Computed values

crystal; space group; theory; volume [Å³/atom]
tetrasulfur dinitride; P4₂nm; r²SCAN+rVV10; 19.4
Sr3Co4Si4; I-43m; r²SCAN; 17.9
Sr₃Au₂Si₄; C2/m; r²SCAN; 24.0
Au8Zn3; C2/m; r²SCAN; 16.6